{"formula": "ScCrAsO₆", "sg": "P4₂nm", "xc": "r²SCAN + spin-orbit coupling", "MAE/V [MJ/m³]": 0.061, "E_MAE [meV per magnetic atom]": 0.035, "spin part of the magnetisation [T]": 0.26}
{"formula": "Cu₂NiAsS₄", "sg": "I4̄2m", "xc": "DFT (r2SCAN)", "remark": "metallic, and in good metals electrons carry most of the heat", "ratio of bulk to shear moduli (K/G)": 2.73, "speed of sound (longitudinal) [km s⁻¹]": 5.08, "vt [km s⁻¹]": 2.52, "mean sound velocity vm [km s⁻¹]": 2.83, "Debye temperature θD [K]": 322, "amorphous limit of the lattice thermal conductivity [W m-1 K-1]": 0.82}
{"formula": "Pd₂Pt₃Zn₃", "sg": "Immm", "xc": "DFT (r2SCAN)", "average interband ε₂ between 800 and 2500 nm": 47}
{"formula": "NbTe2", "sg": "P63/mmc", "xc": "r²SCAN+rVV10", "bulk elastic modulus [GPa]": 30}
{"formula": "SrMn₃(CO₃)₄", "sg": "R32", "xc": "r²SCAN+U", "largest magnetic moment from the spin density integrated over an atomic sphere [μ_B]": 4.24}
{"formula": "YRhInAl₄", "sg": "P4/mmm", "xc": "DFT (r2SCAN)", "orbital-resolved DOS at EF for Y 4d (eV⁻¹ per Y atom)": 0.42, "orbital-resolved DOS at EF for Rh 4d (eV⁻¹ per Rh atom)": 0.24, "orbital-resolved DOS at EF for In 5s (eV⁻¹ per In atom)": 0.006, "orbital-resolved DOS at EF for In 5p (eV⁻¹ per In atom)": 0.17, "orbital-resolved DOS at EF for Al 3p (eV⁻¹ per Al atom)": 0.18}
{"formula": "CuAmOS", "sg": "P4/nmm", "xc": "DFT (r2SCAN)", "atomic volume [Å^3/atom]": 16}
{"formula": "Pt3Cu2Ag", "sg": "P-3m1", "xc": "DFT (r2SCAN)", "free-carrier plasma frequency [eV]": 6.98, "root-mean-square Fermi velocity [×10⁵ m/s]": 8.38, "ρ·λ [×10⁻¹⁶ Ω m²]": 8.62, "lowest plasma frequency ωp [eV]": 4.83, "ωp,max [eV]": 7.84, "ρ0λ along the best axis [×10⁻¹⁶ Ω m²]": 6.90}